DFT results

Calculations on interstitial Al in ZrN in Fm-3m with DFT (r2SCAN) yield an Al Bader charge of 2.41 e, an Al magnetic moment of 0.0 μB, a relaxation volume of 17.0 Å³, a shortest Al-N interatomic distance of 1.86 Å and a shortest Al-Zr interatomic distance of 2.40 Å.
Calculations on gaseous SnH2Br2 (name: dibromodihydridotin) with ωB97M-V//ωB97X-D3(BJ) yield a Sn 5p character of the added electron's orbital in the geometry-optimised anion of 37 %, a Br 4p character of the added electron's orbital in the geometry-optimised anion of 34 %, a Sn 5s character of the added electron's orbital in the geometry-optimised anion of 21 %, a H 1s character of the added electron's orbital in the geometry-optimised anion of 5 % and a r.m.s. radius of the attached electron's orbital in the geometry-optimised anion of 2.3 Å.
Calculations on the breakup of surface-bound SiHBr into surface-bound SiH and Br fragments on (021)-oriented, Si-terminated C49 TiSi₂ (crystal axes chosen so that a < c < b) with RPBE//rev-vdW-DF2 yield a forward barrier Ea,fwd, referenced to the adsorbed reactant of 0.19 eV.
With hybrid DFT (HSE06), we obtain for an O vacancy near the interface of amorphous Al2O3 on amorphous InGaZnO4 (6.4 Å into the amorphous InGaZnO4 from interface 1) (remark: one site in one model; a metastable level; the glass itself may hold the carrier; this method missed its lab check) an ε(+1/0) − E_VBM, a-InGaZnO₄ of 2.41 eV.
Calculations on wurtzite GaN with Lu on 8.33% of the cation sites (stress-free, one quasi-random Ga44Lu4N48 cell, uniform polarization reversal through the layered hexagonal structure) with DFT (LDA) (remark: not checked against measurements) yield an energy barrier for polarization reversal of 408.4 meV per formula unit, an energy offset of the reversed-polarization state from the starting state, without dopant migration of 0.0 meV per formula unit and a Ps along c (ΔP/2) of 131.2 μC cm⁻².
Calculations on the dissociation of an isolated CFI molecule into CF and I⁻ upon capture of a free electron with CCSD(T)//ωB97X-D3(BJ) (remark: not checked against measurements) yield a thermochemical threshold at 0 K of -1.04 eV.
Calculations on the gas-phase dissociative ionization e⁻ + InMe → In⁺ + CH3 + 2 e⁻ with B2GP-PLYP-D3(BJ)//ωB97X-D3(BJ) (remark: not checked against measurements) yield a thermochemical threshold at 0 K of 7.90 eV.
Calculations on the Bi_Ga defect in GaAs (gallium arsenide) (uncharged) with r²SCAN + T-matrix and Boltzmann transport (remark: this method missed its lab check) yield a lattice thermal conductivity (LTC) with 1 × 10^17 defects/cm^3 at T = 300 K of 42.3 W/m·K, a κL at 300 K with 1 × 10¹⁸ defects/cm³ of 40.4 W/m·K, a lattice thermal conductivity at 300 K for a defect concentration of 1 × 10¹⁹ cm⁻³ of 33.0 W/m·K, a κph (T = 300 K, N_def = 1 × 10²⁰ cm⁻³) of 18.6 W/m·K and a phonon thermal conductivity at 300 K and a defect density of 1 × 10²¹ cm⁻³ of 6.69 W/m·K.